HISS predicts that one N atom replacing one O atom in amorphous In-Ga-Zn oxide (In:Ga:Zn atomic ratio 1:3:2) (O site originally coordinated by Ga (1.82 Å) and three Zn (1.99, 2.00 and 2.02 Å)) (remark: a learned potential made the glass; not checked against measurements, and a related check on crystals missed; a single hole may be bound too weakly; one site in one model) has a (0/+) defect level below the bottom of the conduction band of 1.42 eV, a (-/0) defect level below the bottom of the conduction band of 1.82 eV, a (0/+) defect level above the top of the valence band of 2.28 eV and a (-/0) defect level above the top of the valence band of 1.88 eV.
HSE06 (relaxed in HSE06) gives oxygen interstitial (O_i) in amorphous Ga-Zn oxide with Ga:Zn = 2:1 (peroxide site, bond lengths at q = 0: O–Ga 2.04 and 2.21 Å on one end, O–Zn 1.94 Å and O–Ga 2.03 Å on the other) (remark: a learned potential made the glass; not checked against measurements, and a related check on crystals missed; the RPA puts such levels lower in energy; one site in one model) a (2-/0) defect level below the bottom of the conduction band of 1.75 eV.
HISS predicts that nitrogen incorporated in place of oxygen in an amorphous InGaZnO4 network quenched at 270 kelvin per picosecond (O site whose first coordination shell was Zn, Zn, In and Ga at 2.00, 2.00, 2.09 and 2.26 Å, respectively) (remark: a learned potential made the glass; not checked against measurements, and a related check on crystals missed; a single hole may be bound too weakly; one site in one model; includes a lasting rearrangement of the glass) has a (0/+) defect level below the bottom of the conduction band of 0.96 eV and a (0/+) defect level above the top of the valence band of 2.19 eV.
HISS predicts that one N atom replacing one O atom in amorphous In-Ga-Zn oxide (In:Ga:Zn atomic ratio 1:4:1) (on a fourfold-coordinated O site with Ga (1.82, 2.03, 2.18 Å) and In (2.34 Å) neighbors in the pristine host) (remark: a learned potential made the glass; not checked against measurements, and a related check on crystals missed; a single hole may be bound too weakly; one site in one model) has a (0/+) defect level below the bottom of the conduction band of 2.02 eV, a (-/0) defect level below the bottom of the conduction band of 1.79 eV, a (0/+) defect level above the top of the valence band of 2.05 eV and a (-/0) defect level above the top of the valence band of 2.28 eV.
dielectric-dependent range-separated hybrid r2SCAN predicts that substitutional P on the N site (P_N) in freestanding monolayer h-BN (remark: the electrons may not be bound; the conduction band edge is a weakly bound state; such values missed their lab check) has a (-/0) defect level below the bottom of the conduction band of 0.44 eV.
HSE06 (relaxed in HSE06) predicts that oxygen vacancy in 1:1:2 amorphous In-Ga-Zn oxide (In:Ga:Zn cation ratio) (162-atom model no. 6) (remark: a learned potential made the glass; not checked against measurements; the RPA puts such levels lower in energy) has an energy of the conduction band minimum relative to the (+2/0) transition level, between each charge state's most favourable site of 0.01 eV.
HSE06 gives one F atom replacing one O atom in amorphous In-Ga-Zn oxide (In:Ga:Zn atomic ratio 1:3:6) (O site originally coordinated by Ga (1.79 Å) and two Zn (1.90 and 2.00 Å)) (remark: a learned potential made the glass; not checked against measurements; one site in one model; a lower form of another sort isn't counted) a (-/+) defect level below the bottom of the conduction band of -0.44 eV.
HSE06 predicts that one N atom replacing one O atom in amorphous In-Ga-Zn oxide (In:Ga:Zn atomic ratio 2:1:1) (in place of an O atom that had two Ga neighbors at 1.86 and 1.90 Å and one In neighbor at 2.05 Å) (remark: a learned potential made the glass; not checked against measurements, and a related check on crystals missed; the RPA puts such levels lower in energy; one site in one model) has a (-/+) defect level below the bottom of the conduction band of 0.69 eV.
HSE06 predicts that the Cl-for-O substitution in amorphous In-Zn oxide with 5 In to every 1 Zn (O site, originally CN = 3 with r(O–In) = 2.04, 2.11, 2.15 Å) (remark: a learned potential made the glass; not checked against measurements; one site in one model; includes a lasting rearrangement of the glass) has a (-/+) defect level below the bottom of the conduction band of -1.55 eV.
r2SCAN predicts that an interstitial O2 molecule in amorphous In-Ga-Zn oxide (In:Ga:Zn = 1:1:4) (void-adjacent site where it sits as triplet O2 in charge state 0, neither O bonded to a metal) (remark: a learned potential made the glass; not checked against measurements, and a related check on crystals missed; one site in one model; in a larger cell the conduction band may take its electrons) has a (2-/0) defect level below the bottom of the conduction band of 0.31 eV and a (2-/-) defect level below the bottom of the conduction band of 0.08 eV.
HSE06 gives one N atom replacing one O atom in amorphous In-Ga-Zn oxide (In:Ga:Zn atomic ratio 4:1:1) (mean over 3 sites with 4 In around the replaced O) (remark: a learned potential made the glass; not checked against measurements, and a related check on crystals missed; the RPA puts such levels lower in energy) a (-/+) defect level below the bottom of the conduction band of 0.52 eV.
r2SCAN gives oxygen interstitial (O_i) in amorphous Ga-Zn oxide with Ga:Zn = 1:5 (site optimized at q = 0 to a peroxide unit, with Zn neighbors 2.03, 2.04 and 2.06 Å from one O and 1.93 and 2.10 Å from the other) (remark: a learned potential made the glass; not checked against measurements, and a related check on crystals missed; a single hole may be bound too weakly; one site in one model) a (-/0) defect level below the bottom of the conduction band of 0.79 eV, a (2-/-) defect level below the bottom of the conduction band of 0.65 eV, a (-/0) defect level above the top of the valence band of 0.59 eV and a (2-/-) defect level above the top of the valence band of 0.74 eV.
DD-PBE0 gives the F-for-O substitution in amorphous In-Ga oxide with 1 In to every 1 Ga (O site, originally CN = 3 with r(O–Ga) = 1.85, 1.88, 2.04 Å) (remark: a learned potential made the glass; not checked against measurements; one site in one model; includes a lasting rearrangement of the glass) a (-/+) defect level below the bottom of the conduction band of -0.98 eV.
HSE06 (relaxed in HSE06) gives amorphous In-Ga-O (In:Ga = 2:1) containing one interstitial O2 molecule (void-adjacent site where it sits as triplet O2 in charge state 0, neither O bonded to a metal) (remark: a learned potential made the glass; not checked against measurements, and a related check on crystals missed; one site in one model; includes a lasting rearrangement of the glass) a (2-/0) defect level below the bottom of the conduction band of 0.23 eV.
DD-PBE0 predicts that self-trapped holes (a peroxide at charge +2) in amorphous In-Ga oxide (In:Ga = 3:1) (on atoms within a few Å of an O site at the top of the valence band, originally bonded to In at 2.01 Å, In at 2.09 Å, In at 2.11 Å) (remark: a learned potential made the glass; not checked against measurements, and a related check on crystals missed; a single hole may be bound too weakly; one site in one model) has a (+/2+) defect level below the bottom of the conduction band of 1.10 eV, a (0/+) defect level below the bottom of the conduction band of 1.85 eV, a (+/2+) defect level above the top of the valence band of 1.92 eV and a (0/+) defect level above the top of the valence band of 1.17 eV.
HSE06 (relaxed in HSE06) gives H_i in a-In-Ga-Zn-O (In:Ga:Zn = 2:3:1) (174-atom model no. 8) (remark: a learned potential made the glass; not checked against measurements; the RPA puts such levels lower in energy) a conduction band minimum minus the (+1/-1) transition level from the lowest formation energy over sites in each charge state (only the hydride included for -1) of -0.74 eV and an energy of the conduction band minimum relative to the (+1/-1) transition level, between each charge state's most favourable site of -0.42 eV.